We ran r²SCAN on a Sr dopant on a Hf site adjacent to a N dopant on an O site in ferroelectric orthorhombic HfO$_{2}$ (in its lowest form at each charge) (remark: the supercell may bias an open shell's anisotropy; not checked against measurements) and found that its P$_{min}$ (q = 0), lowest principal value of the elastic dipole tensor P$_{ij}$ (P > 0 for expansion) is 17.9 eV, its second-largest principal component of the elastic dipole tensor for charge state 0 (positive if the defect expands the lattice) is 21.4 eV and its largest principal value of the elastic dipole tensor in charge state 0 (positive for lattice expansion) is 27.6 eV.

When a Ga dopant on an Al site adjacent to a F dopant on an O site in α-Al$_{2}$O$_{3}$ [R$\bar{3}$c, No. 167] (in its lowest form at each charge) is calculated with HSE (remark: not checked against measurements), the lowest principal value of the force dipole tensor at defect charge q = +1, Fermi level at the top of the valence band (positive when it dilates the crystal) is 2.5 eV, the P$_{2}$ (principal elastic dipole components ordered P$_{1}$ ≤ P$_{2}$ ≤ P$_{3}$, positive = expansive), q = +1, E$_{F}$ = E$_{VBM}$ is 6.5 eV and the P$_{1}$ in the +1 charge state for E$_{F}$ = E$_{v}$ (elastic dipole principal values ordered P$_{1}$ ≥ P$_{2}$ ≥ P$_{3}$, positive for dilatation of the crystal) is 12.0 eV.